{"formula": "cation-first GaIn3As2Sb2/InAs interface with InAs under +0% strain", "xc": "VASP (PBE)", "remark": "positive if it keeps its carrier in the second material", "valence band discontinuity [eV]": -0.343, "conduction-band discontinuity ΔE_C [eV]": 0.142}
{"formula": "TlPO3", "sg": "C222_1", "xc": "r²SCAN+rVV10", "volumetric mass density [g/cm^3]": 5.89, "E_coh per atom [eV per atom]": 4.88}
{"formula": "Ac2BiTe", "sg": "I41/amd", "xc": "r2SCAN", "volumetric mass density [g/cm^3]": 8.33, "decomposition energy (negative if stable) [meV atom⁻¹]": -5, "E_coh per atom [eV per atom]": 4.46, "electronic density of states at the Fermi level N(E_F) [per eV per atom]": 0.42}
{"formula": "CsWO3(OH)", "sg": "P2_1", "xc": "r2SCAN", "calculated bandgap energy [eV]": 5.0}
{"formula": "SrAl2O4", "sg": "Pnma", "lab value": "SrAl2O4 (P21): formation enthalpy -554.98 kcal/mol (298 K)", "xc": "r2SCAN", "formation enthalpy [eV per atom]": -3.2}
{"formula": "KNb2Se4", "sg": "Pmm2", "xc": "r2SCAN", "highest magnetic moment on any atom [μB]": 0.29, "magnetization [T]": 0.04, "unsigned degree of spin polarisation at E_F [%]": 9, "E(lowest non-FM order) − E(FM) [meV per magnetic atom]": 2}
{"formula": "AlN: AlN with 3 H added, in charge state +1, structure df8b93", "xc": "Our DFT code (PBEsol)", "ΔE vs. initial structure [eV]": 0.45}
{"formula": "RhSn4", "sg": "P3121", "xc": "r2SCAN", "average volume per atom [Å^3/atom]": 23}